Simulation summary

- LaPd4ZnAl2 [R-3m], In substituting for Zn, 1 in 4: DFT (r2SCAN) ΔE_sub 0.67 eV
- TaSi2C3 [Cmc2_1], (110)-oriented surface, 9.8 Å slab: DFT (PBEsol) work function 3.52 eV
- CrIrGa2 [Fm-3m], Si substituting for Ga, 1 in 16: DFT (r2SCAN) ΔE_sub 0.33 eV
- Cs4F3Br [Pmmm]: hybrid DFT (HSE06) electron band mass 0.43 m₀